| Compound | Space group | Theory | Result |
|---|---|---|---|
| HfZrO4 | P-4m2 | DFT-PBEsol | density 8.440 g/cm³; mean distance to the nearest neighbour 2.067 Å; lattice constant a 3.569 Å; lattice constant c 5.154 Å; mean distance from the Zr site to its 4 nearest neighbours 2.073 Å |
| Cu2InScO4 | P-3m1 | DFT-PBE | density 5.326 g/cm³; mean distance to the nearest neighbour 1.927 Å; lattice constant a 3.302 Å; lattice constant c 11.59 Å; mean distance from the Sc site to its 6 nearest neighbours 2.152 Å |
| WMoO6 | P4mm | DFT-PBEsol | density 5.600 g/cm³; mean distance to the nearest neighbour 1.811 Å |
| MgAgN | F-43m | DFT-PBE | density 5.760 g/cm³; mean distance to the nearest neighbour 2.392 Å; lattice constant a 5.524 Å; mean distance from the Ag site to its 4 nearest neighbours 2.392 Å |